With MACE-MPA-0 (machine-learned potential), we obtain for Ca2ZnNSb in P21/m an average volume per atom of 21.9 Å³/atom.
Calculations on Yb2SnGe2 in P4/mbm with HISS yield a density of states within about 0.4 eV of the Fermi energy of 0.314 states/eV per atom.
Calculations on cubic In$_2$Zn in Fm-3m with r2SCAN+SOC (remark: doubtful) yield a density of states within about 0.4 eV of the Fermi energy of 0.294 states/eV per atom.
Calculations on orthorhombic MgSn$_2$O$_3$ in Pmn2$_1$ with DD-RSH-CAM yield a calculated band gap of 2.36 eV.